hydroxylated anatase TiO2(001), with 4.7 terminal OH per nm², surface O atom (bonded to H and 2 Ti; 1.4 Å below the adsorbate-free surface's top heavy atom) beside intact adsorbed Hf(NMe2)4, coverage 0.78 per nm²
functional: r2SCAN on r2SCAN+rVV10 geometries
remark: the real surface's full reconstruction is left out; at best metastable, as a reacted form is lower
Bader charge of O (ground state): -1.26 e
Bader charge of O (with the core hole, counting its charge): -0.87 e